With r²SCAN, we obtain for Ni$_5$Mg (Cmmm) a density of electronic states g(E) within roughly 0.2 eV on either side of the Fermi level of 0.912 states/eV per atom, a spin polarisation in the vicinity of the Fermi level of -63.00 % and a highest spin magnetic moment among all atomic sites of 0.655 Bohr magnetons.
With PBEsol, we obtain for CuNiCo$_2$ (P2$_1$/m) (uniaxial strain ∥ [100]: +1.5%) a net spin moment of 0.92 μB/atom.
Calculations on VNb$_4$C$_3$ (P6$_3$/mmc) with PBEsol yield a heat of formation of -0.44 eV atom⁻¹.
Calculations on Sn$_6$Ge$_5$Si (P3m1) (-2.4% biaxial strain in (0001), no Poisson relaxation) with PBEsol (remark: doubtful) yield an energy difference ΔE with respect to the unstrained lattice of 12.98 meV atom⁻¹.
Calculations on Mo$_2$As$_3$ (C2/m) with PET-MAD-S 1.6 (machine-learned potential) yield a mean atomic volume of 17.8 Å³/atom.
Calculations on MoCo3Si5 (I-4m2) with SCAN+rVV10 yield a mean atomic volume of 13.0 Å³/atom.
Calculations on Pb3 S1 Se1 Sn1 Te2 (Pm) (Pm ordered phase, 40% dissimilar pairs) with r²SCAN yield a mean atomic volume of 31.2 Å³/atom.
With PBEsol, we obtain for La8Pd2Se2S3O (C2/m) (at 3 GPa) a mean atomic volume of 24.0 Å³/atom.
With HSE06, we obtain for C$_4$H$_{12}$I$_4$N$_2$ (P-1) (at 3 GPa) a theoretical lowest direct bandgap of 2.688 eV.
Calculations on TaW$_5$ (P4/mmm) (-1% equibiaxial strain in (001)) with r²SCAN yield a perpendicular strain ε$_⊥$ along the (001) normal of 0.845 %.
Calculations on Ga$_2$HgCoSr (P4/mmm) with TM yield a density of electronic states g(E) within roughly 0.2 eV on either side of the Fermi level of 0.612 states/eV per atom.
Calculations on Rb$_2$KCu$_3$P$_2$ (No. 166) with MACE-MPA-0 (machine-learned potential) (remark: without LO-TO splitting) yield an ω$_{max}$(Γ) of 354 1/cm.
Calculations on Nb$_2$AuCuAg$_4$Te$_8$ (I-4m2) with PET-OMat-S (machine-learned potential) yield a Hill-averaged shear modulus G$_H$ of 10.45 GPa, an E$_{VRH}$ of 26.81 GPa, an elastic stiffness constant C$_{11}$ of 29.85 GPa, an elastic stiffness constant C$_{12}$ of 16.14 GPa, an elastic stiffness constant C$_{13}$ of 11.96 GPa and an elastic stiffness constant C$_{33}$ of 47.16 GPa.
With r²SCAN, we obtain for μ-Ni$_6$Ta$_7$ a mean atomic volume of 14.3 Å³/atom.
Calculations on AlAgBaF$_6$ (P312) (at 6 GPa) with PBEsol yield an onset energy of strong light absorption (abs. coeff. 10/μm) of 6.418 eV, a spectral reflectance at 589 nm of 4.924 %, a RI at 589 nm of 1.570, a k (589 nm) of 0.000, a RI at 193 nm of 1.886 and a k (193 nm) of 0.150.
With MN12-SX, we obtain for MoRh (P4/mmm) (-2.4% biaxial strain in the (001) plane, other dimensions held) a density of electronic states g(E) within roughly 0.2 eV on either side of the Fermi level of 0.353 states/eV per atom and a mean carrier speed at the Fermi energy of 10.36 10⁵ m/s.